First-principles data

PBE predicts that B2 NiMn (110) (8.3 Å thick film) has an average nearest-neighbor distance ⟨dNN⟩ of 2.474 Å, a slab thickness between the outermost nuclei of 6.306 Å and a closest atom–atom distance of 2.417 Å.
PW91 predicts that anhydrite-type NaO4Cl (001) (3.6 Å thick film) has a valence band maximum below the vacuum level of 7.15 eV.
LDA predicts that fcc indium (001) (21.1 Å thick film) (remark: doubtful: it includes the strain energy of another functional's geometry) has a surface energy per unit area of 0.53 J m-2. When In (I4/mmm) is measured, the mean surface energy is 0.63 J/m² (generally measured just below the melting point).
PBE predicts that MnFePtNi9 (Amm2) has a N(E) within ~0.4 eV of EF of 1.141 states/eV per atom, a degree of spin polarisation around EF of -34.65 % and a largest on-site spin moment of 3.146 μ_B.
PBEsol predicts that Ca8Bi4SO (Cmmm, no. 65) has an average electron effective mass of 0.23 m0.
r²SCAN+rVV10 predicts that an atomically thin sheet of boron phosphide (P6_3/mmc, no. 194) (3-layer-thick film) has an energy of cleavage of 0.34 J m-2.
PBE gives W substituting for Nb in tantalum niobium oxide (TaNbO5) (Pm, no. 6) (substituted fraction x = 1/4) (remark: doubtful) a substitution energy of 2.35 eV.
PBE+D3 predicts that Bi substituting for Sn in barium tetrafluorostannate (P4/nmm, no. 129) (substituted fraction x = 1/4) (remark: doubtful) has a total spin moment ms of the cell of 0.333 μ_B and a largest on-site spin moment of 0.265 μ_B.
r2SCAN gives ordered Mg0.2Cd0.4Zn0.4Te (11-20) (R3m, no. 160) (4.5 Å thick film) a surface energy per unit area of 0.24 J m-2.
PW91 gives NaCl-type ytterbium monoselenide a N(E) within ~0.4 eV of EF of 0.826 states/eV per atom.
r2SCAN predicts that a neutral Mg interstitial in magnesium metatitanate (P-1, no. 2) (30-atom host supercell) has a calculated widest DOS gap near the Fermi level EF of 4.111 eV and a calculated gap between the highest occupied and lowest unoccupied levels of 0.061 eV. As measured, undoped MgTiO3 (geikielite, R-3) has a band gap of 3.7 eV.
PBE+D3(BJ) gives magnesium metasilicate (100) (C2/m, no. 12) (12.6 Å thick film) a valence band maximum below the vacuum level of 7.70 eV.